Simulation summary

We ran ωB97M-V//r2SCAN+rVV10 on the reaction Si-H* + Ge2H6 → Si-GeH3* + GeH4 on H-terminated Si(100)-(2×1), one H per surface dimer atom (supercell area of 1.18 nm²) (remark: r2SCAN+rVV10 missed its lab check on barriers) and found that its Ea from the adsorbed state is 2.80 eV and its ETS − E(separated reactants) is 2.30 eV.

When O-site Cl in yttrium aluminum garnet (YAG) is calculated with HSE06 (remark: a lower state may be missing; a further charge may be stable; this method missed its lab check), the highest thermodynamically stable charge state is 1 e.

We ran r2SCAN+rVV10 on the band of the O-H stretch of hydrogen-bonded OH bonded to two Al (the 3rd highest in wavenumber of 4 such; one mode per cell) at the reacting site before the step O-H* + O-MoF5* → (O)2MoF4* + HF (earlier: MoF6 binds at O-H and loses F as HF) on hydroxylated α-Al2O3(0001), with 15.3 bridging OH per nm² (1.4 nm² cell) and found that its mean length of the bonds involved in the stretch is 0.967 angstrom, its Cartesian spring constant between the bonded atoms along the internuclear axis is 46.2 eV/Å² and its H-bond length d(H···O) is 1.97 angstrom.

When Ga-substituted 4H-SiC (P63mc, 6.25% of C atoms replaced, dopant density 3.0×10²¹ cm⁻³) (periodic array of neutral dopants, site beside 4 Si (hexagonal), at the undoped r2SCAN lattice, site symmetry 3m) is calculated with r2SCAN (remark: not checked against measurements; another form is close in energy, and other methods may prefer it), the c-axis lattice strain upon cell relaxation is 2.411 %, the lattice strain perpendicular to the c axis upon cell relaxation is 1.359 %, the solute lattice expansion coefficient (linear strain per solute number density) is 5.65 Å³ and the calculated bandgap variation arising from impurity-induced lattice strain alone is -0.050 eV.

We ran B2GP-PLYP-D3(BJ)//ωB97X-D3(BJ) on the gas-phase reaction e + AsF → F⁺ + As + 2e (remark: not checked against measurements) and found that its Eth (thermochemical, 0 K) is 21.54 eV.

When an O atom (bonded to 1 In, 1 Ga and 2 Zn; 3.08 Å from the defect) at interstitial H (charge -1; as a hydroxyl; nearest metals Ga at 2.4 Å, Zn at 2.6 Å, In at 2.8 Å, Ga at 3.1 Å and Zn at 3.3 Å) in amorphous InGaZnO4 (a-InGaZnO4) is calculated with LAK on r2SCAN geometries (remark: such values missed their lab check; a learned potential made the glass; metals trap two of the electrons, and in HSE06 such forms are almost never as stable as charge +1; includes a lasting rearrangement of the glass), the ¹⁷O QCC (C_Q) is -3.65 MHz.

When the reaction aniline → NHPh* + H* (by N-H scission) on bare WC(0001), ending in W (A = 0.88 nm², P = 10 Pa) is calculated with transition-state theory on r2SCAN+rVV10 (remark: this method missed its lab check on sticking probabilities), the Arrhenius activation energy at 250 °C, relative to the adsorbed state is 0.80 eV, the base-10 logarithm of the Arrhenius A factor for reaction from the adsorbed precursor state in s⁻¹ at 250 °C is 13.4, the base-10 logarithm of the unimolecular rate constant from the adsorbed state in s⁻¹ at 250 °C is 5.7, the log kb (base 10, backward reaction, s⁻¹) at 250 °C is 3.4 and the decadic logarithm of the reaction probability per incident molecule at 250 °C is 0.0.

We ran one-shot HSE06 on r2SCAN+rVV10 orbitals and geometries on a free-standing (110) film of 3 cation layers cut from monoclinic (P21/c) HfO2 (bare) (remark: not checked against measurements; it may have no barrier to the lower form; only metastable; the k-mesh can miss a band edge) and found that its electron affinity (E_vac − bulk EC), higher-E_vac face is 1.11 eV and its electron affinity from the bulk CBM at the surface with the lower vacuum level is 1.00 eV.

We ran r2SCAN ΔSCF on r2SCAN+rVV10 geometries on a surface Si atom (bonded to 2 O and C, and to O of the adsorbate; 1.8 Å below the adsorbate-free surface's top heavy atom) beside reacted butanal (turned into C5H11O (with CH3 from the slab, on Si)) on a-SiO2 with CH3 bonded to surface Si at 4.1 groups/nm² (surface coverage 0.69 nm⁻²) (remark: its lab check passed, but had no case like this; one small patch, and a learned potential made the glass; other products may be lower) and found that its Si 2p3/2 XPS peak position on a binding-energy scale zeroed at the adsorbate-free surface's vacuum level and calibrated with one measured line is 106.98 eV, its binding energy offset of the silicon 2p3/2 photoemission peak from the substrate's own peak is -1.11 eV, its initial-state term of ΔEB(Si 2p3/2) relative to the substrate line is -0.97 eV and its final-state contribution to the Si 2p3/2 core-level shift relative to the substrate peak is -0.14 eV.

When the gas-phase dissociative ionization e⁻ + CuCl(CNMe) → Cu(CNMe) + Cl⁺ + 2 e⁻ (CNMe: methyl isocyanide) is calculated with PBE0-D3(BJ)//ωB97X-D3(BJ) (remark: not checked against measurements), the Eth (thermochemical, 0 K) is 18.16 eV.

We ran r2SCAN+rVV10 on rev-vdW-DF2 geometries on an ordered monolayer of the amine C10H6F17N (R-NH2 → RNH2*, R = 1H,1H,2H,2H-perfluorodecyl) on bare Cu2O(111) surface (remark: this kind of calculation missed its lab check; a non-stoichiometric surface may be more stable; at one density or more, includes a rearrangement of the surface; at one density or more, the reference surface relaxed to a lower form) and found that its molecular areal density of lowest energy per molecule (candidates 1.61, 2.15 and 3.23) is 1.61 molecules/nm².

When hexagonal LiAu3Sn4 (P6_3mc) (r2SCAN-optimized geometry) is calculated with LAK, the a-axis ρ₀λ figure of merit in the constant-mean-free-path approximation is 16.1 ×10⁻¹⁶ Ω m², the ρ₀λ product along c (constant mean free path approximation) is 40.1 ×10⁻¹⁶ Ω m² and the resistivity times electron mean free path (same λ for all states, from the directional mean of the conductivity) is 20.1 ×10⁻¹⁶ Ω m².